First-principles data

RbCoMoCl6 in C2 by r2SCAN+U+rVV10 -> Co magnetic moment 2.67 μ_B, Mo magnetic moment -2.15 μ_B
CaAc$_{2}$NpO$_{6}$ in P2$_{1}$/c by r2SCAN+U -> Np magnetic moment 2.60 μ_B